First-principles data

am-InGaZnO4, Zn atom (bonded to 4 O; 3.29 Å from the defect) at an O vacancy (charge 0; the missing O was bonded to 2 In and 2 Ga; nearest metals In at 1.6 Å, Ga at 2.0 Å, Ga at 2.4 Å, In at 2.6 Å and Zn at 2.9 Å) | DFT (r2SCAN) (remark: not checked against measurements; a learned potential made the glass; with the core hole its sign may differ) | initial-state Zn 1s binding-energy shift (relative to its element's mean in the defect-free film) 0.64 eV | initial-state Zn 1s binding-energy shift (relative to the same atom without the defect) 0.21 eV